Simulation summary

scandium selenide (ScSe₂), neutral Va_{Se} center (4-fold site) in a sheet, 36-atom cell by HISS => calculated maximum gap around the Fermi energy 2.870 eV, calculated energy of the lowest unoccupied state relative to the highest occupied state 2.870 eV
vanadium titanium tantalum carbide (VTiTaC₃) (P3m1), neutral Oᵢ center, 24-atom cell by r2SCAN => DOS within ~0.4 eV of EF 0.299 states/eV per atom
magnesium vanadium oxide (MgVO₂) (C2/m), Sr_{Mg} center, 1 in 8 by r2SCAN => lattice parameter along the a axis 5.181 Å, cell length b 3.083 Å, lattice parameter c 5.340 Å, doped-site bond distance d_avg, averaged over the 6 nearest neighbours 2.320 Å, relative change in volume per atom 4.998 %
RhTeBr (P3m1), Pd_{Rh} center, 1 in 9 by r²SCAN+rVV10 => calculated maximum gap around the Fermi energy 0.528 eV, calculated energy of the lowest unoccupied state relative to the highest occupied state 0.000 eV